First-principles data

Calculations on Hf-site Lu next to Hf-site Lu (Lu(Hf)–Lu(Hf)) in monoclinic HfO₂ (space group #14) (net spin 0 μB at charge 0 and 1 μB at charge -1, in a metastable form at charge -1) with r²SCAN (remark: one charge is never the lowest (negative U); from an extrapolated curve; such values missed their lab check) yield an E_rel (q = 0, from the q = -1 geometry) of 3.54 eV.
With HISS, we obtain for Ga-site Co (Co(Ga)) in beta-Ga₂O₃ (space group #12) (on the Ga site with 6 O neighbours at a mean 2.00 Å, net spin 1 μB at charge +1 and 0 μB at charge 0) (remark: the spin is unsure; such values missed their lab check) an E_rel (q = +1, from the q = 0 geometry) of 0.74 eV, a Huang–Rhys factor on the q = +1 potential energy surface, starting from the q = 0 structure of 12, an effective mode energy in charge state +1, one-dimensional +1/0 configuration coordinate of 54 meV, an E_rel (q = 0, from the q = +1 geometry) of 0.77 eV, a Huang–Rhys factor on the q = 0 potential energy surface, starting from the q = +1 structure of 12 and an effective mode energy in charge state 0, one-dimensional +1/0 configuration coordinate of 56 meV.
Calculations on Mn on Mg's site in MgO (space group Fm-3m) (net spin 4 μB at charge +1 and 5 μB at charge 0) with DD-r2SCAN (remark: such values missed their lab check) yield an E_rel (q = +1, from the q = 0 geometry) of 1.71 eV, a Huang–Rhys factor on the q = +1 potential energy surface, starting from the q = 0 structure of 24, an effective mode energy in charge state +1, one-dimensional +1/0 configuration coordinate of 67 meV, an E_rel (q = 0, from the q = +1 geometry) of 1.94 eV, a Huang–Rhys factor on the q = 0 potential energy surface, starting from the q = +1 structure of 28 and an effective mode energy in charge state 0, one-dimensional +1/0 configuration coordinate of 66 meV.
Calculations on Ge-site Sc (Sc(Ge)) in tetragonal GeO₂ (net spin 1 μB at charge 0 and 0 μB at charge -1) with HISS (remark: from an extrapolated curve; such values missed their lab check) yield an E_rel (q = 0, from the q = -1 geometry) of 1.39 eV and a Huang–Rhys factor on the q = 0 potential energy surface, starting from the q = -1 structure of 30.
Calculations on Zn on Al's site next to interstitial H in alpha-Al2O3 (space group R-3c) (net spin 0 μB at charge 0 and 1 μB at charge -1, in a metastable form at charge -1) with r²SCAN (remark: one charge is never the lowest (negative U); from an extrapolated curve; such values missed their lab check) yield an E_rel (q = -1, from the q = 0 geometry) of 3.96 eV.
With DD-r2SCAN, we obtain for C-site O next to a C monovacancy (O(C)–V(C)) in 4H-CSi (on the hexagonal site of C and the quasi-cubic site of C, net spin 0 μB at charge +2 and 1 μB at charge +1) (remark: such values missed their lab check) an E_rel (q = +2, from the q = +1 geometry) of 0.55 eV, a Huang–Rhys factor on the q = +2 potential energy surface, starting from the q = +1 structure of 12, an effective mode energy in charge state +2, one-dimensional +2/+1 configuration coordinate of 40 meV, an E_rel (q = +1, from the q = +2 geometry) of 0.60 eV, a Huang–Rhys factor on the q = +1 potential energy surface, starting from the q = +2 structure of 12 and an effective mode energy in charge state +1, one-dimensional +2/+1 configuration coordinate of 43 meV.
With DD-r2SCAN, we obtain for Zn-site Cu next to a Zn monovacancy (Cu(Zn)–V(Zn)) in wurtzite OZn (net spin 3 μB at charge 0 and 2 μB at charge -1) (remark: a lower electronic state was found; such values missed their lab check) an E_rel (q = 0, from the q = -1 geometry) of 0.77 eV, a Huang–Rhys factor on the q = 0 potential energy surface, starting from the q = -1 structure of 25, an effective mode energy in charge state 0, one-dimensional 0/-1 configuration coordinate of 26 meV, an E_rel (q = -1, from the q = 0 geometry) of 0.98 eV, a Huang–Rhys factor on the q = -1 potential energy surface, starting from the q = 0 structure of 28 and an effective mode energy in charge state -1, one-dimensional 0/-1 configuration coordinate of 32 meV.
Calculations on Sn on In's site next to interstitial O in InGaZnO4 (space group P2/m) (with its cations ordered, on the In site with 6 O neighbours at a mean 2.19 Å, net spin 1 μB at charge 0 and 0 μB at charge -1) with r²SCAN (remark: one charge is never the lowest (negative U); a lower electronic state was found; it has rearranged away from the named sites; the pair isn't bound at some charges; such values missed their lab check) yield an E_rel (q = 0, from the q = -1 geometry) of 0.77 eV and an E_rel (q = -1, from the q = 0 geometry) of 1.73 eV.
Calculations on C on Si's site next to a vacancy of N in beta-Si3N4 (space group P63/m) (on the N site with 3 Si neighbours at a mean 1.74 Å, net spin 0 μB at charge -1 and 1 μB at charge -2, in a metastable form at charge -2) with HISS (remark: such values missed their lab check) yield an E_rel (q = -1, from the q = -2 geometry) of 1.05 eV, a Huang–Rhys factor on the q = -1 potential energy surface, starting from the q = -2 structure of 19, an effective mode energy in charge state -1, one-dimensional -1/-2 configuration coordinate of 47 meV, an E_rel (q = -2, from the q = -1 geometry) of 0.88 eV, a Huang–Rhys factor on the q = -2 potential energy surface, starting from the q = -1 structure of 17 and an effective mode energy in charge state -2, one-dimensional -1/-2 configuration coordinate of 43 meV.
With HISS, we obtain for Zr-site Au (Au(Zr)) in monoclinic O₂Zr (space group #14) (net spin 0 μB at charge +1 and 1 μB at charge 0) (remark: one charge is never the lowest (negative U); such values missed their lab check) an E_rel (q = 0, from the q = +1 geometry) of 2.89 eV.